First-principles data

At the optB88-vdW//rev-vdW-DF2 level, CH$_2$CH* → C$_2$H$_2$* + H* on η2-CuAl(001) (Al/Cu-terminated, axis convention b < c < a) (remark: the same calculation in rev-vdW-DF2 missed its lab check) shows an activation barrier from the adsorbed reactant of 1.01 eV. At the PBE0-D3(BJ)/SMD//B3LYP-D4 with 12 explicit outer waters level, the formation of [Ir(C$_3$H$_4$N$_2$)(H$_2$O)$_5$]³⁺ from [Ir(H$_2$O)$_6$]³⁺ and C$_3$H$_4$N$_2$ in water with loss of H$_2$O (ligand, in any protonation state: pyrazole) (remark: the same calculation in ωB97M-V/SMD missed its lab check; the method's mean absolute error on like measurements is 3.3 log units) shows a log10 of the binding constant at 25 °C of 10.7. At the r2SCAN with HSE06 band edges level, arsenic replacing phosphorus in cubic Ga$_3$AlP$_4$ (P-43m) (ordered compound, μ$_i$ set to the pure elements) (remark: not checked against measurements) shows a formation energy with Fermi level in mid gap of 0.22 eV and a most stable charge with Fermi level in mid gap of 0.00 e. According to r2SCAN+rVV10, a single Al adatom on the Nb(100) surface has a distance to the nearest Nb atom (at its lowest site) of 2.74 Å, a height above the clean surface's outermost atom (at its lowest site) of 1.48 Å, a Bader charge (at its lowest site) of -0.10 e and a magnitude of its Hirshfeld spin moment (at its lowest site) of 0.00 μB. According to r2SCAN-D4//ωB97X-D3(BJ), the gas-phase ion-pair formation e⁻ + TeMe(NEt2) → TeMe⁻ + NEt2⁺ (rearranged) + e⁻ (remark: not checked against measurements) has a thermochemical threshold energy at 0 K of 5.08 eV. At the DFT (PBEsol) level, Sc on Al's site in alpha-Al2O3 (R-3c) (charge -1, 1 unpaired electron) (remark: sensitive to a small gap between the defect's levels) shows an on-site force constant of Sc (softest direction) of 12.9 eV/Å², an on-site force constant of Sc (intermediate direction) of 23.2 eV/Å² and an on-site force constant of Sc (stiffest direction) of 23.2 eV/Å². According to HISS, zinc replacing gallium adjacent to beryllium replacing gallium in wurtzite GaN (P6$_3$mc) (spin magnetic moments of 1 and 0 μB in charge states -1 and -2, respectively) (remark: the pair isn't bound at some charges; such barriers missed their lab check, and real ones can be far lower) has a classical capture barrier from the configuration-coordinate curves (electron capture at charge -1) of 0.57 eV, a Marcus capture barrier (electron capture at charge -1) of 0.82 eV and a Marcus capture barrier (hole capture at charge -2) of 0.08 eV. According to DFT (PBEsol), a random distribution of Ru on the Ti sublattice of orthorhombic TiSi$_2$ (Fddd) (11.9 defects per 100 lattice sites, i.e. 36% of the Ti sublattice) has a shortest distance from Ru to the nearest Ru of 3.03 Å, a shortest distance from Ru to the nearest Ti of 3.04 Å, a shortest distance from Ru to the nearest Si of 2.42 Å, a shortest distance from Ti to the nearest Ti of 3.07 Å, a shortest distance from Ti to the nearest Si of 2.49 Å and a shortest distance from Si to the nearest Si of 2.44 Å. According to transition-state theory on PBEsol with r2SCAN+rVV10's prefactor, a single Al adatom on 1.5% biaxially tensile-strained Au(111) (remark: not checked against measurements; the adatom is metastable, as it's lower once it enters or rearranges the surface) has a rate per path of hopping in the easiest direction (25 °C) of 2.1e+11 s⁻¹. According to r2SCAN+rVV10, the reaction H2O → OH* + H* (dissociative adsorption) on W(110) with an ordered (2×1) O adlayer in triply coordinated sites at θ = 1/2 (1.13 nm² surface cell) has a zero-point correction to the activation barrier (from the adsorbed state) of -0.12 eV, a zero-point correction to the transition-state energy (relative to the separated reactants) of -0.03 eV, a zero-point correction to the adsorption energy before reaction of 0.09 eV and a zero-point correction to the reaction energy (from the separated reactants to the product) of 0.08 eV. At the G0W0@ωB97X-D3(BJ)//ωB97X-D3(BJ) level, gaseous SnMe3(acac) (name: (acetylacetonato)trimethyltin) (remark: not checked against measurements) shows a binding energy of occupied level 14 (counted from the highest, with levels of like energy grouped) of 14.8 eV, a binding energy of occupied level 15 (counted from the highest, with levels of like energy grouped) of 15.3 eV, a binding energy of occupied level 16 (counted from the highest, with levels of like energy grouped) of 16.1 eV, a binding energy of occupied level 17 (counted from the highest, with levels of like energy grouped) of 16.2 eV, a binding energy of occupied level 18 (counted from the highest, with levels of like energy grouped) of 18.0 eV and a binding energy of occupied level 19 (counted from the highest, with levels of like energy grouped) of 19.2 eV. According to r2SCAN meta-GGA, an O atom (bonded to 3 Ga; 2.68 Å from the defect) at an O vacancy holding one H (charge +1; as H on metal; the missing O was bonded to 1 In and 2 Ga; nearest metals Ga at 1.6 Å, In at 2.3 Å, Ga at 2.7 Å, Ga at 2.9 Å and Ga at 3.2 Å) in amorphous InGaO_x (In/Ga = 1/5) (remark: not checked against measurements; a learned potential made the glass; includes a lasting rearrangement of the glass; without the cell's charged background, about 0.2 eV higher per unit of positive charge; with the core hole its sign may differ) has an initial-state O 1s binding-energy shift (relative to its element's mean in the defect-free film) of 0.73 eV and an initial-state O 1s binding-energy shift (relative to the same atom without the defect) of 0.06 eV. At the r2SCAN meta-GGA level, an O atom (bonded to 1 In and 3 Zn; 2.62 Å from the defect) at an O vacancy (charge 0; the missing O was bonded to 1 In and 3 Zn; nearest metals Zn at 1.8 Å, Zn at 1.9 Å, In at 2.2 Å, Zn at 2.8 Å and Zn at 3.4 Å) in amorphous InZnO_x (In/Zn = 1/3) (remark: not checked against measurements; a learned potential made the glass; with the core hole its sign may differ) shows an initial-state O 1s binding-energy shift (relative to its element's mean in the defect-free film) of 0.09 eV and an initial-state O 1s binding-energy shift (relative to the same atom without the defect) of 0.23 eV. At the rev-vdW-DF2 level, the band of the O-H stretch of weakly hydrogen-bonded OH bonded to two Hf (the higher in wavenumber of 2 such; one mode per cell) at the reacting site after the step O-H* + (O)2HfCl2* → (O)3HfCl* + HCl (earlier: HfCl4 binds at O-H and loses Cl as HCl, then the grafted group loses Cl as HCl to another O-H; one surface proton had also moved) on hydroxylated monoclinic HfO2(001), with 7.6 bridging OH per nm² (1.1 nm² cell) (remark: the product may have lower forms) shows a mean length of the stretching bonds of 0.977 Å. At the ωB97M-V/SMD//B3LYP-D4 level, OH⁻-induced splitting of Ge(SiH$_3$)$_2$F-SiH$_3$ (SiGe model cluster) at its Ge–Si bond under aqueous conditions (associative pathway, 3 additional explicit waters, etchant concentration 1 mol/L) (remark: this method missed its lab check; no saddle was found, so a constrained structure stands in for it) shows an electronic energy of the second transition state relative to the separated reactants (Ge-Si breaks) of 16.2 kJ/mol. According to rev-vdW-DF2//r2SCAN+rVV10, the reaction BH3 → BH2* + H* (dissociative adsorption) on clean Pt(111) (1.07 nm² surface cell) (remark: not checked against measurements; its electronic state is in doubt) has an adsorption energy before reaction (negative if bound) of -2.22 eV. According to HSE06 on r2SCAN geometries, an In atom (with a share of the trapped electrons; neighbours O at 2.04, 2.12 and 2.29 Å; nearest metal In at 3.03 Å; 1.57 Å from the defect) at an O vacancy (charge 0; the missing O was bonded to 3 In; nearest metals In at 1.6 Å, In at 1.9 Å, In at 2.1 Å, In at 3.6 Å and In at 3.6 Å) in amorphous In-Zn oxide (In:Zn = 5:1) (remark: such values missed their lab check, which had only other elements; a learned potential made the glass; the sign means little, as η is near 1) has a quadrupole coupling C_Q of ¹¹⁵In of -354 MHz and a field-gradient asymmetry η of 0.91. At the RPBE-D3(0) on r2SCAN+rVV10 geometries level, a single P atom on free-standing monolayer 1H-WS$_2$ with two S vacancies, one per face, as close together as possible (atom at the site where it lands) shows a net spin moment of 1 μB. At the rev-vdW-DF2 level, Al(CH$_3$) on the Al-terminated (110) surface of Al$_3$Ta precovered with 9.3 C/nm² (surface cell area 1.4 nm²) (remark: the surface itself rearranges; the layer rearranges into a lower form than its reference; the layer has a lower arrangement that the search missed; the search may have missed a lower arrangement of the layer; may include a further rebuilding of the surface) shows a shortest bond from adsorbate Al to surface Al of 2.94 Å, a Al-C bond length within the adsorbate of 1.97 Å and a C-H bond length within the adsorbate of 1.10 Å. According to r2SCAN meta-GGA, V at the Cu Σ11 (113) symmetric tilt GB with [1-10] tilt axis (fcc) (Cu substitutional site, 2.2 Å off the boundary plane, 1 solute/0.85 nm²) (remark: this method missed its lab check) has a segregation energy from a substitutional site in bulk Cu (negative if bound) of -0.02 eV. According to ωB97M-V//ωB97X-D3(BJ), the reactant adduct in the vapor-phase protolysis step IrF$_6$ + H$_2$O$_2$ → Ir(OOH)F$_5$ + HF (S = 3/2) (remark: not checked against measurements; strong spin-orbit coupling is left out) has an enthalpy at 298 K relative to the separated reactants of -124.0 kJ/mol. At the r2SCAN meta-GGA level, Janus monolayer Ge$_2$SSe of SnS type with Ge–S in the top sublayer and Ge–Se in the bottom sublayer (with the polar displacement along the diagonal, on its own relaxed lattice) (remark: not checked against measurements; the gap closes away from the polar form, so it's sensitive to the k-mesh) shows an energy relative to the polar form of 151.17 meV per 4-atom cell. At the HSE06 hybrid DFT level, C on B's site next to O on N's site in BN (F-43m) (charge +1, spin 1/2, about C3v symmetry, nucleus: B with 1 O at 1.53 Å and 3 N at 1.53 to 1.55 Å, 2.91 Å from the atom with the most spin, mean of 3 alike) shows a quadrupole coupling eQVzz/h of ¹¹B of 1.34 MHz, a field-gradient asymmetry η of 0.26 and a net spin on the atom (in its Voronoi cell) of 0.001 electrons. At the r2SCAN+rVV10 with HSE06 band edges level, interstitial lithium in α-Bi$_2$Te$_3$ (best-case growth conditions for incorporation, μ_Li = -1.54 eV with the elemental standard state as zero) (remark: a lower state may be missing; not checked against measurements) shows a formation energy with Fermi level at valence band top (charge +1) of -0.29 eV and a formation energy with Fermi level in mid gap of 0.14 eV. According to r2SCAN on r2SCAN+rVV10 geometries, the adsorbed product of the step O-H* + AlMe3 → O-AlMe2* + CH4 on hydroxylated α-quartz SiO$_2$(0001) (9.7 geminal OH/nm²) (at a coverage of 0.70/nm²) (remark: the product may have lower forms) has a shift of the vacuum level by the adsorbate (relative to the adsorbate-free surface) of 0.13 eV. At the rev-vdW-DF2 level, the transition state for diffusion of O into the Al/Co-terminated CoAl(110) surface (the most weakly bound atom of an adsorbed layer of 4.4 O atoms/nm² (3 per cell), with the others left on the surface, between its most stable site up to 2.15 Å deep and that 2.15 to 4.3 Å deep) shows a vibrational frequency of O in the fixed host (lower of two modes across the path) of 316 cm⁻¹ and a vibrational frequency of O in the fixed host (higher of two modes across the path) of 704 cm⁻¹. At the PBEsol ΔSCF on r2SCAN+rVV10 geometries level, a Cl atom (bonded to Ta; 2.4 Å above the adsorbate-free surface's top heavy atom; one of 2 alike) of intact adsorbed TaCl5 on clean (101)-oriented anatase-type TiO$_2$ surface (at a coverage of 0.86/nm²) (remark: its lab check passed, but had no case like this) shows a core-level Cl 2p3/2 binding energy (from the vacuum level of the adsorbate-free surface, calibrated to one measured line) of 204.18 eV. According to ωB97M-V/C-PCM//B3LYP-D4, the aqueous cleavage of the Ge-O bond of Ge(OH)F2-OSiH3 (a cluster model of SiGe's oxide) by HF (3 further explicit waters, etchant at 1 mol/L, associative path) (remark: this method missed its lab check) has a Gibbs energy of the first transition state relative to the separated reactants (Ge-F forms and 2 H transfers, 25 °C) of 26.7 kJ/mol, a Gibbs energy of the first intermediate relative to the separated reactants (adduct, 25 °C) of -3.5 kJ/mol, a Gibbs energy of the second transition state relative to the separated reactants (Ge-O forms and H transfer, 25 °C) of 4.5 kJ/mol, a Gibbs energy of the second intermediate relative to the separated reactants (adduct, 25 °C) of -27.6 kJ/mol, a Gibbs energy of the third transition state relative to the separated reactants (2 H transfers, 25 °C) of -5.5 kJ/mol and a Gibbs energy of the third intermediate relative to the separated reactants (adduct, 25 °C) of -13.0 kJ/mol. At the r2SCAN meta-GGA level, zirconium replacing scandium adjacent to nitrogen replacing oxygen in cubic Sc$_2$O$_3$ (Ia-3) (charge -2, C1 symmetry, local vibrational mode: the only one) (remark: may lie within the host's longitudinal optical band) shows a share of the mode's kinetic energy (on the defect's N) of 0.30, a share of the mode's kinetic energy (on a nearby O) of 0.12 and an angle of the motion from a ⟨100⟩ direction (for the defect's N) of 19 degrees. According to PBEsol on HSE06 geometries, a missing oxygen atom adjacent to yttrium replacing zirconium in HfZrO$_4$ (Pc) (spin-1/2 center of approximate C1 symmetry in the +2 charge state, on the O site bonded to 1 Hf and 2 Zr (mean bond length 2.11 Å), polar o-phase, Hf and Zr ordered on alternate (001) planes) has a net spin on all the Hf atoms of -0.02 electrons, a net spin on all the O atoms of 1.02 electrons, a net spin on all the Y atoms of 0.00 electrons and a net spin on all the Zr atoms of -0.01 electrons. According to LAK on r2SCAN geometries, an O atom (bonded to 2 Ga and 1 Zn; 2.67 Å from the defect) at an O vacancy holding two H (charge 0; as two H on metals; the missing O was bonded to 2 Ga and 1 Zn; nearest metals Ga at 1.7 Å, Ga at 2.9 Å, Ga at 3.1 Å, Zn at 3.6 Å and Ga at 3.7 Å) in amorphous GaZnO_x (Ga/Zn = 1/1) (remark: such values missed their lab check; a learned potential made the glass; includes a lasting rearrangement of the glass) has a quadrupole coupling C_Q of ¹⁷O of 5.07 MHz. At the HSE06-D3(BJ)//r2SCAN+rVV10 level, the reaction Al(THF)* + 3 F* → Al vacancy + AlF3(THF)(g) at a top Al atom (originally bonded to 6 F) on sixfold-coordinated site on the α-AlF$_3$ (01-12) surface (1.92 nm² surface cell) (remark: not checked against measurements; a state may be metastable) shows a desorption energy of the etch product of 5.27 eV.